DFT results

compound  space group  experimental value  method  remark  enthalpy of formation [eV per atom]
SnFeLa3  P4mm  -  r2SCAN+rVV10  -  -0.36
Hg3BeTeS3  R3m  -  GAM  doubtful: this method may have relaxed the cell to another structure than the given one  -0.03
Ca2Cu2Sn  Cmmm  -  LDA  doubtful: it relaxed to a cell whose proportions differ from the given one's by over 8%  -0.33
AlAu  P6_3/mmc  AlAu (β): formation enthalpy = -77.4 kJ/mol, or -0.401 eV/atom  RPA@r2SCAN  -  -0.30
Ti2CSi  Imm2  -  HSE06  -  -0.50
V2GaInO8  C2/m  -  WC  doubtful: it includes the strain energy of another functional's geometry  -2.25
InTlFr2Br6  Fm-3m  -  PET-MAD-S 1.6+D3(BJ) (machine-learned potential)  -  -1.63
CdRb2FCl3  Immm  -  HSE06  -  -1.97
CdN6  C2  CdN6 (Pbca): formation enthalpy = 107.8 kcal/mol, or 0.6678 eV/atom (298 K)  r²SCAN  -  0.47
In3As2P  I-4m2  -  LDA  -  -0.20
In2S2Se  Imm2  -  LDA  -  -0.56
Pt2TaSe5Te  Cm  -  HSE06+D3(BJ)  -  -0.50
In2ZnSiO6  R3  -  MACE-MPA-0 (machine-learned potential)  -  -1.95
Ru2W3CN4  P3m1  -  r²SCAN  -  0.06
B19 PtV  Pmma  -  LDA  -  -0.59
HfZr3CN2  Imm2  -  r2SCAN+SOC  -  -1.43
MgZnSe2  P3m1  -  LDA  -  -0.93
TiHf2Se6  R-3  -  vdW-DF2  -  -1.26
TiPtSi  P63mc  -  vdW-DF-cx  doubtful: it includes the strain energy of another functional's geometry  -0.95
NiBaSi2  R3m  -  r²SCAN  -  -0.48
Cd2Au2La  I4/mmm  -  r²SCAN  -  -0.61
Cd3PbS4  Cm  -  r²SCAN  -  -0.72
Al4Pt2RhCu  P4mm  -  r2SCAN+SOC  -  -0.82
Hg2Pb2SSeTe2  Cmm2  -  LDA  -  -0.13
Zr6ScGa2P3  C2/m  -  r²SCAN  -  -0.84
Ca3Li2Zn2P4  P-3m1  -  LDA  doubtful: it includes the strain energy of another functional's geometry  -0.91
LaCuAs2  R-3m  -  TM  -  -0.62
CaPdLiZn  R3m  -  HSE06  -  -0.48
K4Br2IClF4  Amm2  -  r²SCAN  -  -2.02
VRb2F4  I4/mmm  -  GGA-PBEsol  -  -2.64
InCu3Sb  P-6m2  -  HSE06  -  0.06
Re5V3  P4/mmm  -  BLYP  -  -0.22